crystal & system & method & remark & result \\
\hline
(101) face of low cristobalite (SiO$_2$) bearing 4.9 F atoms per nm² & etch step (*O)2SiF2 + H2O(g) → (*O)SiF2(OH) + *OH (H2O breaking the Si-O back bond; once the site has reacted with 1 HF), 1.63 nm² cell & r²SCAN+rVV10 & not checked against measurements & E$_{ads}$ of the reactant (negative if bound) -0.33 eV; E(product) − E(separated reactants) -0.08 eV; reaction energy from separated reactants to product at the most favorable site found -0.32 eV \\
clean Si(001)-(2×1) & reaction SiH2I2(g) → SiH2I* + I* (dissociative adsorption; the two halves go to neighbouring atoms of two dimers in one row) at whichever two nearby dimer atoms give the lowest path (bare Si and bare Si), 2.36 nm² cell & rev-vdW-DF2//r²SCAN+rVV10 & not checked against measurements & reactant adsorption energy (negative if bound) -0.77 eV; reaction energy at the most stable site found, from separated reactants to product -2.80 eV \\